Computed values

formula  space group  functional  formation energy from the elements [eV/atom]
W<sub>2</sub>Al  #140  PET-MAD-S 1.6 (machine-learned potential)  0.10